Simulation summary

We ran HSE on a nanosheet of Ga1 In3 Se2 Te2 (+2% in-plane uniaxial strain perpendicular to the shortest lattice vector) and found that its calculated minimum direct band gap is 2.029 eV.

We ran GGA-PBEsol on Ga1 N6 Sc5 (space group Amm2, no. 38) and found that its calculated minimum direct band gap is 1.507 eV.